Calculated properties

Cd2PdCuP2 in P-6m2 by HSE06 → lowest optical-branch frequency at the BZ center (negative for an imaginary mode) -62.13 cm^-1
Zr2Ti3VO2 in Imm2 by r2SCAN → lowest optical-branch frequency at the BZ center (negative for an imaginary mode) 143.0 cm^-1
KTiF5 in Immm, at the lattice parameters of KZrF5 by r2SCAN → lowest optical-branch frequency at the BZ center (negative for an imaginary mode) -259.4 cm^-1, ⟨ε∞⟩ 1.932, long-wavelength refractive index n∞ averaged over polarisation directions 1.390
Hf2NS in P63/mmc by SevenNet-0 (machine-learned potential) → lowest optical-branch frequency at the BZ center (negative for an imaginary mode) 39.75 cm^-1